DFT results

We ran r²SCAN+rVV10 on Ti(OiPr)4 adsorbed on bare wurtzite ZnO(10-10) (coverage 0.54 per nm², intact) and found that its closest bonding distance of adsorbate O to surface Zn is 1.94 Å, its closest bonding distance of adsorbate Ti to surface O is 1.93 Å, its largest adsorption-induced change in Ti-O bond length is 0.231 Å, its largest adsorption-induced change in C-O bond length is 0.032 Å and its largest adsorption-induced change in C-H bond length is 0.011 Å.